formula & symmetry & system & functional & energy of formation [eV/atom] \\
\hline
Hf3TiS8 & Pmm2 & - & DFT-PBE & -1.40 \\
NiFe & P4mm & relaxed from Cmm2 & DFT-PBE & -0.04 \\
Ni$_3$Sn$_2$Bi$_2$ & C2/m & - & optB88-vdW & 0.02 \\
ordered In$_{0.6}$Ga$_{0.2}$Al$_{0.2}$P & R3m & - & MACE-MPA-0+D3(BJ) (machine-learned potential) & -0.27 \\